DFT results

| formula | system | functional | remark | result |
|---|---|---|---|---|
| clean Mo(110) | reaction [C5H7O2]* + Mo(PhEt)2 → [C5H7O2]Mo(PhEt)* + PhEt (Mo(PhEt)2 = bis(ethylbenzene)molybdenum) at a full inhibitor layer of acetylacetone (enol) (bound by Hacac → C5H7O2* + ½ H2; 3.3 per nm²), cell footprint 1.54 nm² | rev-vdW-DF2//r2SCAN+rVV10 | not checked against measurements; from a constrained structure, not a true saddle; the true top may be higher | E_TS relative to the separated reactants 1.10 eV; E_a from the adsorbed state 1.74 eV |
| amorphous Al₂O₃ with 7.2 OH/nm² | reaction Mo(CO)6 → Mo(CO)5* + CO at a full inhibitor layer of 2,2,6,6-tetramethyl-3,5-heptanedione (enol) (bound by Hthd + OH* → C11H19O2* + H2O; 1.8 per nm²), less one molecule per cell,, cell footprint 1.11 nm² | ωB97M-V//r2SCAN+rVV10 | not checked against measurements; one patch of a glass that a learned potential made; the slab has a lower form | E_TS relative to the separated reactants 0.43 eV; E_a from the adsorbed state 1.23 eV; ΔE_r for forming the adsorbed products from the non-interacting reactants -0.39 eV; ΔE_rxn (separated reactants → separated products) -0.16 eV |
| bare Ru(0001) | reaction [C6H17N2Si]* + Hf(NMe2)4 → NMe2* + [C6H17N2Si]Hf(NMe2)3* (Hf(NMe2)4 = tetrakis(dimethylamido)hafnium) at a full inhibitor layer of bis(dimethylamino)dimethylsilane (bound by SiMe2(NMe2)2 → SiC6H17N2* + ½ H2; 1.9 per nm²), 1.57 nm² cell | optB88-vdW//r2SCAN+rVV10 | not checked against measurements; from a constrained structure, not a true saddle | E_TS relative to the separated reactants 1.79 eV; E_a from the adsorbed state 2.67 eV |
| bare (100) face of TiN | reaction Ru(tmm)(CO)3 → Ru(tmm)(CO)2* + CO* (Ru(tmm)(CO)3 = tricarbonyl(trimethylenemethane)ruthenium) at a full inhibitor layer of pyrrole (bound by pyrrole → C4H4N* + ½ H2; 3.9 per nm²), cell footprint 1.78 nm² | r2SCAN+rVV10 | not checked against measurements; from a constrained structure, not a true saddle; the inhibitors move aside, over an unknown barrier | E_TS relative to the separated reactants 0.94 eV; E_a from the adsorbed state 1.98 eV; inhibitor-induced shift in transition-state energy (inhibited minus uninhibited surface, each at its best site) 1.71 eV |